We ran LDA on Sc$_2$Ge$_2$S$_5$ (P$\bar{3}$m1) and found that its electron effective mass m* is 0.36 m₀. We ran LAK on HfNb$_2$Mo$_3$N$_6$ (P$\bar{6}$m2) (P-6m2 order with 0% unlike pairs) (remark: doubtful: it includes the strain energy of another functional's geometry) and found that its ΔE relative to the P3m1 configuration is -8.207 meV per atom.